Simulation summary

DFT (PBE) gives CuSeS in Pmn21 a density of states within about 0.4 eV of the Fermi level of 0.466 states/eV per atom and an energy of mixing from CuS2 and CuSe2 in the Pnnm structure of 16.64 meV/atom.
PBEsol+SOC gives Pt3PdSi4 in Pm a density of states within about 0.4 eV of the Fermi level of 0.263 states/eV per atom.
WC predicts that a neutral H interstitial in MoIr in R-3m (32-atom cell) has a density of states within about 0.4 eV of the Fermi level of 0.805 states/eV per atom.
DFT-LDA gives monoclinic CoNiCu2 in Cm a density of states within about 0.4 eV of the Fermi level of 1.049 states/eV per atom, a spin polarisation near the Fermi level of -60.35 % and a largest spin moment on one atom of 1.625 μB.
DFT (PBE) predicts that tetragonal Mg6HgSn in P4/mmm has a density of states within about 0.4 eV of the Fermi level of 0.387 states/eV per atom.
PW91 gives neutral H in an interstitial position in monoclinic Ta2Nb3CN4 in Cm (30-atom cell) a density of states within about 0.4 eV of the Fermi level of 0.238 states/eV per atom.
r2SCAN meta-GGA gives a neutral Ta monovacancy (11-fold site) in orthorhombic Ta5Ge3 in Fmmm (32-atom cell) (remark: doubtful: the average over energy may be far from the value at the Fermi level itself, and can even change the other way) a density of states within about 0.4 eV of the Fermi level of 0.332 states/eV per atom.
DFT (PBE) predicts that Ge substituting for Si (next to 6 Co and 3 Ti) in TiCoSi in P-62m (16.7% Ge) has a density of states within about 0.4 eV of the Fermi level of 0.736 states/eV per atom.
DFT (PBE) predicts that tetragonal RbTl2Bi in I4/mmm (under -0.8% of biaxial strain in the (001) plane) has a density of states within about 0.4 eV of the Fermi level of 0.233 states/eV per atom.
DFT (PBEsol) gives a neutral Si-on-C antisite defect in tetragonal Ge2SiC in P-4m2 (32-atom cell) a density of states within about 0.4 eV of the Fermi level of 0.081 states/eV per atom.
DFT (PBEsol) predicts that Ta4AlC3 in P63/mmc has a density of states within about 0.4 eV of the Fermi level of 0.292 states/eV per atom.
DFT (PBEsol) predicts that orthorhombic Ta2F in Fmmm has a density of states within about 0.4 eV of the Fermi level of 0.675 states/eV per atom.